crystal & space group & case & theory & result \\
\hline
rhombohedral B$_{2}$GeO$_{6}$Pb & No. 148 & - & r2SCAN+rVV10 & net moment 0.00 μB per atom \\
trigonal barium magnesium antimonide BaMg$_{5}$Sb$_{4}$ & No. 164 & - & r2SCAN+rVV10 & bulk modulus 44 GPa \\
BaPd3Zn2 & P6/mmm & (30-31) surface & r2SCAN & work function 3.38 eV \\
cubic TaMnIr$_{2}$ intermetallic & No. 225 & - & r2SCAN & root-mean-square Fermi velocity 5.88 10⁵ m/s; plasma frequency along a 4.74 eV; plasma frequency along b 4.74 eV; plasma frequency along c 4.74 eV \\
CaGeO$_{3}$ wollastonite & No. 2 & - & r2SCAN+U, scaled to measurement & energy of Mn²⁺'s emission from r2SCAN+U 1.99 eV \\
tetragonal As$_{4}$MgSi$_{2}$Zn & No. 82 & bismuth at the silicon position & the study of a defect (r2SCAN, against HSE06's band edges) & defect's formation energy in mid-gap, under the growth that favours it 1.35 eV; defect's formation energy in mid-gap on its cheapest site, under the growth that favours it 1.35 eV \\
ErFe5Al7 & Imm2 & - & r2SCAN & volume 14.4 Å³ per atom \\
triclinic BaGa$_{2}$S$_{6}$Si & No. 1 & - & r2SCAN+rVV10 & volume 22.7 Å³ per atom \\
rhombohedral calcium lanthanum tin oxide CaLa$_{2}$SnO$_{6}$ & No. 146 & - & r2SCAN & energy of formation -3.02 eV per atom \\
tetragonal sodium iridium oxide Na$_{4}$IrO$_{4}$ & No. 87 & - & r2SCAN & shear modulus 29 GPa; Young's modulus 73 GPa \\
cubic VMnCoGa intermetallic & No. 215 & (111)-oriented surface & r2SCAN & surface energy 2.21 J/m² \\
orthorhombic GeHfTe$_{3}$ & No. 62 & temperature: 300, doping: 20 & r2SCAN with spin-orbit coupling & conductivity mass with 10²⁰ electrons per cm³ at 300 K 0.46 mₑ; peak power factor with electrons at 300 K for 10 fs 13.9 μW/(cm K²); peak power factor with electrons at 300 K for 10 fs along the best axis 42.0 μW/(cm K²); conductivity mass with 10²⁰ holes per cm³ at 300 K 0.67 mₑ; peak power factor with holes at 300 K for 10 fs 9.4 μW/(cm K²); peak power factor with holes at 300 K for 10 fs along the best axis 28.4 μW/(cm K²) \\
orthorhombic ScPd$_{2}$Sn$_{2}$ intermetallic & No. 59 & - & r2SCAN & energy of formation -0.72 eV per atom \\
monoclinic AsBi$_{3}$S$_{6}$ & No. 11 & - & r2SCAN+rVV10 & density 5.78 g/cm³; energy above competing phases 70 meV/atom; cohesive energy 3.21 eV/atom \\
orthorhombic FeRh$_{6}$Ga$_{5}$ intermetallic & No. 65 & - & r2SCAN & shear modulus 84 GPa; Young's modulus 222 GPa \\
tetragonal Na$_{2}$Mg$_{5}$InSn$_{2}$ intermetallic & No. 139 & - & r2SCAN & density 3.34 g/cm³; energy above competing phases 31 meV/atom; cohesive energy 2.17 eV/atom; states at Fermi level 0.26 per eV per atom \\
orthorhombic molybdenum palladium silicide MoPdSi & No. 62 & - & r2SCAN & shear modulus 78 GPa; Young's modulus 210 GPa \\
rhombohedral Fe$_{3}$Al$_{2}$ intermetallic & No. 166 & - & r2SCAN & energy of formation -0.10 eV per atom \\
tetragonal La$_{3}$ZrPd$_{12}$ intermetallic & No. 123 & - & r2SCAN & volume 17.9 Å³ per atom \\
DyTl3 & Pm-3m & - & r2SCAN & density 12.26 g/cm³; energy above competing phases -21 meV/atom; states at Fermi level 0.47 per eV per atom \\
LaScCu4 & P6/mmm & (10-13) surface & r2SCAN+rVV10 & surface energy 1.48 J/m² \\
monoclinic indium hafnium sulfide In$_{2}$HfS$_{3}$ & No. 11 & - & r2SCAN+rVV10 & shear modulus 14 GPa \\
cubic Ba$_{8}$Ca$_{8}$Mo$_{7}$O$_{48}$Sr$_{8}$Te & No. 216 & - & HSE06 & calculated band gap 3.53 eV \\
monoclinic lanthanum copper sulfide LaCuS$_{2}$(102) surface & No. 14 & - & r2SCAN & surface energy 0.48 J/m² \\